First-principles data

| Crystal | Space group | System | Method | Remark | Result |
|---|---|---|---|---|---|
| corundum-type gallium sesquioxide | - | In atom occupying a Ga lattice site, neutral charge state, defect density 1×10²⁰ cm⁻³ | r2SCAN + T-matrix and Boltzmann transport | this method missed its lab check | κL (⊥ c, 300 K) 15.3 W/(m·K); κL ∥ c at 300 K 15.9 W/(m·K) |
| zinc blende carborundum | - | interstitial B, 1×10²⁰ cm⁻³ of defects in the +3 charge state, neglecting phonon-carrier scattering | PBEsol (partly with r2SCAN force constants) + T-matrix and Boltzmann transport | the same calculation in r2SCAN missed its lab check on dopants that give free carriers; the defect's scattering is probably a little low; may not be converged in the phonon mesh | phonon thermal conductivity at 300 K with mean free paths limited to 20 nm by boundary scattering 29.3 W/(m·K); phonon thermal conductivity at 300 K with mean free paths limited to 100 nm by boundary scattering 70.8 W/(m·K); phonon thermal conductivity at 300 K with mean free paths limited to 1000 nm by boundary scattering 161 W/(m·K) |
| cubic diamond (carbon) | - | substitutional Hf, neutral charge state, defect density 1×10²⁰ cm⁻³ | HSE06 (partly with r2SCAN force constants) + T-matrix and Boltzmann transport | the same calculation in r2SCAN missed its lab check; from a small supercell, whose images affect the defect strongly | phonon thermal conductivity at 300 K with mean free paths limited to 20 nm by boundary scattering 60.0 W/(m·K); phonon thermal conductivity at 300 K with mean free paths limited to 100 nm by boundary scattering 150 W/(m·K); phonon thermal conductivity at 300 K with mean free paths limited to 1000 nm by boundary scattering 252 W/(m·K) |
| beta-Si3N4 | P63/m | Zn on Si's site, charge -2, no free-carrier scattering, averaged over directions | HSE06 (partly with r2SCAN force constants) + T-matrix and Boltzmann transport | the same calculation in r2SCAN missed its lab check on dopants that give free carriers; the defect's scattering is probably a little low; may not be converged in the phonon mesh; rough, as it's largely extrapolated to long waves; this method makes the pure crystal's conductivity far too high | lattice thermal conductivity κL (300 K, 1e21 defects/cm³) 31.1 W/(m·K) |
| germanium | - | interstitial C, charge state +1, 1 unpaired electron, free-carrier scattering neglected | r2SCAN + T-matrix and Boltzmann transport | this method missed its lab check on dopants that give free carriers; leaves out scattering by the defect's spin or reorientation; rough, as its electronic state depends on the k-points | κL at 300 K with 1 × 10¹⁷ defects/cm³ 60.3 W/(m·K); lattice component of the thermal conductivity at 300 K with 1 × 10¹⁸ defects per cm³ 59.5 W/(m·K); kL (300 K, defect conc. 1e19 cm⁻³) 53.5 W/(m·K); 300 K lattice thermal conductivity at a defect density of 1E20 cm-3 34.6 W/(m·K); lattice thermal conductivity κL (300 K, 1e21 defects/cm³) 13.8 W/(m·K) |
| IGZO | R3m, rhombohedral | Ca atom occupying an In lattice site, modeled as ordered, 1 x 10^20 defects per cm^3 of charge -1, ignoring phonon scattering by free carriers, mean over all directions | r2SCAN + T-matrix and Boltzmann transport | this method missed its lab check on dopants that give free carriers; the defect's scattering is probably a little low; the real, disordered material conducts heat much less well | LTC at 300 K with the defect modelled solely by changes in interatomic force constants 23.4 W/(m·K) |
| gallium mononitride | - | Si atom occupying a Ga lattice site, 1×10²⁰ cm⁻³ of defects in the +1 charge state, neglecting phonon-carrier scattering | HSE06 (partly with r2SCAN force constants) + T-matrix and Boltzmann transport | the same calculation in r2SCAN missed its lab check on dopants that give free carriers; the defect's scattering is probably a little low | κL (⊥ c, 300 K) 169 W/(m·K); κL ∥ c at 300 K 159 W/(m·K) |
| α-aluminum(III) oxide | R-3c, rhombohedral | C atom occupying an Al lattice site, charge state +1, off-center C, free-carrier scattering neglected, defect concentration 1×10²⁰ cm⁻³, directionally averaged | r2SCAN + T-matrix and Boltzmann transport | this method missed its lab check on dopants that give free carriers; the defect's scattering is probably a little low | phonon thermal conductivity at 300 K with mean free paths limited to 20 nm by boundary scattering 10.5 W/(m·K); phonon thermal conductivity at 300 K with mean free paths limited to 100 nm by boundary scattering 16.7 W/(m·K); phonon thermal conductivity at 300 K with mean free paths limited to 1000 nm by boundary scattering 24.9 W/(m·K) |
| aluminium nitride | - | As atom occupying an Al lattice site, charge state -2, off-center As, free-carrier scattering neglected, defect concentration 1×10²⁰ cm⁻³, directionally averaged | r2SCAN + T-matrix and Boltzmann transport | this method missed its lab check on dopants that give free carriers; the defect's scattering is probably a little low | LTC at 300 K with the defect modelled solely by changes in interatomic force constants 112 W/(m·K) |
| gallium monoarsenide | - | Pb atom occupying a Ga lattice site, charge state +1, free-carrier scattering neglected | HSE06 (partly with r2SCAN force constants) + T-matrix and Boltzmann transport | the same calculation in r2SCAN missed its lab check on dopants that give free carriers; the defect's scattering is probably a little low; from a small supercell, whose images affect the defect strongly | κL at 300 K with 1 × 10¹⁷ defects/cm³ 46.1 W/(m·K); lattice component of the thermal conductivity at 300 K with 1 × 10¹⁸ defects per cm³ 45.0 W/(m·K); kL (300 K, defect conc. 1e19 cm⁻³) 39.3 W/(m·K); 300 K lattice thermal conductivity at a defect density of 1E20 cm-3 25.5 W/(m·K); lattice thermal conductivity κL (300 K, 1e21 defects/cm³) 10.4 W/(m·K) |
| cubic boron monoarsenide | F-43m, cubic | W atom occupying a B lattice site, charge state -1, W relaxed off-center, resembling an interstitial–vacancy pair, free-carrier scattering neglected | r2SCAN + T-matrix and Boltzmann transport | this method missed its lab check on dopants that give free carriers; rough, as it's largely extrapolated to long waves; rough, as its electronic state depends on the k-points | lattice thermal conductivity κL (300 K, 1e21 defects/cm³) 21.2 W/(m·K) |
| rutile germanium(IV) oxide | - | P atom occupying a Ge lattice site, defects of charge +1 at 1×10²⁰ cm⁻³, no scattering by free electrons or holes, mean over crystal directions | PBEsol (partly with r2SCAN force constants) + T-matrix and Boltzmann transport | the same calculation in r2SCAN missed its lab check on dopants that give free carriers | lattice thermal conductivity at 300 K with defect scattering from the mass difference only 42.5 W/(m·K) |
| BN | F-43m | Sb on B's site, neutral, 1e20 defects/cm³ | HSE06 (partly with r2SCAN force constants) + T-matrix and Boltzmann transport | the same calculation in r2SCAN missed its lab check; from a small supercell, whose images affect the defect strongly | phonon thermal conductivity at 300 K with mean free paths limited to 20 nm by boundary scattering 49.7 W/(m·K); phonon thermal conductivity at 300 K with mean free paths limited to 100 nm by boundary scattering 101 W/(m·K); phonon thermal conductivity at 300 K with mean free paths limited to 1000 nm by boundary scattering 146 W/(m·K) |
| zinc monoxide | - | Sc atom occupying a Zn lattice site, defects of charge +1 at 1×10²⁰ cm⁻³, no scattering by free electrons or holes, mean over crystal directions | r2SCAN + T-matrix and Boltzmann transport | this method missed its lab check on dopants that give free carriers; the defect's scattering is probably a little low | LTC at 300 K with the defect modelled solely by changes in interatomic force constants 41.3 W/(m·K) |